Simulation summary

Within r²SCAN+SOC, a bismuth-for-silicon substitution (site 1 of 3) in Ni2PtSi3 [R3m] (1/12 substitution) is found to have a DOS near E_F (about ±0.4 eV) of 0.385 states/eV per atom. A copper-for-indium substitution in InPd3 [Pm-3m] (12.5% Cu doping) was studied in PBEsol, where its DOS near E_F (about ±0.4 eV) equals 0.818 states/eV per atom. Within PBEsol, Ga9Au2Cu10Mg3Ca6 [C222] (short dopant–dopant distance) is found to have a DOS near E_F (about ±0.4 eV) of 0.461 states/eV per atom and a defect–defect interaction energy (negative if attractive) of 0.010 eV. Within PBEsol, AgRuLa2C [P4/mmm] is found to have a DOS near E_F (about ±0.4 eV) of 0.536 states/eV per atom. A platinum-for-copper substitution (next to 6 Au and 6 Cu) in Cu5Au4 [I4/mmm] (1/15 substitution) was studied in MS-B86bl, where its DOS near E_F (about ±0.4 eV) equals 0.287 states/eV per atom. Within HISS, a neutral Sc vacancy in ScPd2Ni [P4/mmm] (32-atom cell) (remark: doubtful: the cells may be in different spin or electronic states, so their differences needn't come from the stated change) is found to have a DOS near E_F (about ±0.4 eV) of 0.176 states/eV per atom, a spin polarisation near the Fermi level of -16.94 %, a net magnetic moment of the simulation cell (spin only) of 7.573 μB and a largest on-site spin moment of 0.983 μB. Within PBEsol, a neutral Zn-on-Sr antisite (7-fold site) in Sr3Zn3Al [P-1] (28-atom cell) is found to have a DOS near E_F (about ±0.4 eV) of 0.673 states/eV per atom. Within rev-vdW-DF2, Pt2AgS4 [I41/amd] is found to have a DOS near E_F (about ±0.4 eV) of 0.529 states/eV per atom. A zirconium-for-vanadium substitution (next to 1 Rh and 13 V) in RhV7 [I4/mmm] (1/28 substitution) was studied in HSE06, where its DOS near E_F (about ±0.4 eV) equals 0.766 states/eV per atom. Al2Au3Zr [P63/mmc] was studied in LDA, where its DOS near E_F (about ±0.4 eV) equals 0.426 states/eV per atom. Within HISS, Pb substituting for In in MgRh3In2 [P-3m1] (1 in 12) is found to have a DOS near E_F (about ±0.4 eV) of 0.195 states/eV per atom. Within r2SCAN, Si substituting for Mn in Heusler Co2MnGa [Fm-3m] (1 in 8) is found to have a DOS near E_F (about ±0.4 eV) of 0.740 states/eV per atom, a spin polarisation near the Fermi level of 6.08 %, a net magnetic moment of the simulation cell (spin only) of 33.14 μB and a largest on-site spin moment of 3.172 μB. A neutral Cu vacancy (site 3 of 3) in Pd3Cu5 [Cmmm] (32-atom cell) was studied in HSE06, where its DOS near E_F (about ±0.4 eV) equals 0.236 states/eV per atom. The neutral scandium vacancy in TaSc2Ba3O9 [P-3m1] (30-atom host supercell) was studied in HSE06, where its DOS near E_F (about ±0.4 eV) equals 0.586 states/eV per atom. AlPtMo5Ti [Pmm2] was studied in r2SCAN (remark: doubtful: the average over energy may be far from the value at the Fermi level itself, and can even change the other way), where its DOS near E_F (about ±0.4 eV) equals 0.911 states/eV per atom. Within BEEF-vdW, MoNiAu2 [P4mm] is found to have a DOS near E_F (about ±0.4 eV) of 0.704 states/eV per atom. Within r2SCAN, In4N2PSb [Amm2] is found to have a DOS near E_F (about ±0.4 eV) of 0.160 states/eV per atom. Al substituting for Sn in In2SnBi2 [C2/m] (25% Al) was studied in HSE06 (remark: doubtful), where its DOS near E_F (about ±0.4 eV) equals 0.397 states/eV per atom. Within r²SCAN+D3(BJ), In5N2PAs2 [Imm2] is found to have a DOS near E_F (about ±0.4 eV) of 0.031 states/eV per atom. Within LDA, tetragonal caesium superoxide [I4/mmm] is found to have a DOS near E_F (about ±0.4 eV) of 1.482 states/eV per atom. A hafnium-for-scandium substitution in AuScBa [P4/nmm] (1/8 substitution) was studied in HSE06, where its DOS near E_F (about ±0.4 eV) equals 1.060 states/eV per atom. A neutral gallium-on-platinum antisite (11-fold site) in GaPt5P [P4/mmm] (28-atom host supercell) was studied in r²SCAN+SOC, where its DOS near E_F (about ±0.4 eV) equals 0.318 states/eV per atom. A gold-for-zinc substitution (next to 4 Ag and 8 Zn) in Zn5Ag4 [I4/mmm] (1/15 substitution) was studied in r²SCAN+rVV10 (remark: doubtful), where its DOS near E_F (about ±0.4 eV) equals 0.244 states/eV per atom. tantalum triselenide [P21/m] was studied in LDA, where its DOS near E_F (about ±0.4 eV) equals 0.200 states/eV per atom. Within LDA, an antimony-for-niobium substitution in MoNbSeTe3 [P3m1] (1/4 substitution) is found to have a DOS near E_F (about ±0.4 eV) of 0.383 states/eV per atom, a net magnetic moment of the simulation cell (spin only) of 0.001 μB and a largest on-site spin moment of 0.000 μB. Within r2SCAN, a tantalum-for-titanium substitution in Cu4PtTi [F-43m] (1/4 substitution) is found to have a DOS near E_F (about ±0.4 eV) of 0.454 states/eV per atom. A ruthenium-for-vanadium substitution in hexagonal vanadium diboride (1/8 substitution) was studied in BEEF-vdW, where its DOS near E_F (about ±0.4 eV) equals 0.463 states/eV per atom. Within r²SCAN+SOC, a germanium-for-aluminum substitution (site 1 of 3) in Al6PtNi3Ru2 [P4/mmm] (16.7% Ge doping) is found to have a DOS near E_F (about ±0.4 eV) of 0.403 states/eV per atom. Within TASK, the neutral vanadium vacancy (site 4 of 5) in FeV11 [C2/m] (24-atom host supercell) is found to have a DOS near E_F (about ±0.4 eV) of 1.270 states/eV per atom. Within PBEsol, a neutral Pt vacancy (site 3 of 5) in FePt12In3 [P4/mmm] (32-atom cell) is found to have a DOS near E_F (about ±0.4 eV) of 0.722 states/eV per atom, a spin polarisation near the Fermi level of -1.09 %, a net magnetic moment of the simulation cell (spin only) of 8.799 μB and a largest on-site spin moment of 3.322 μB. Within r2SCAN, Sb substituting for Sc in ScZrN2 [P4/mmm] (1 in 8) is found to have a DOS near E_F (about ±0.4 eV) of 0.220 states/eV per atom. Within PBEsol, SnIn2CaTe4 [P2/m] is found to have a DOS near E_F (about ±0.4 eV) of 0.436 states/eV per atom.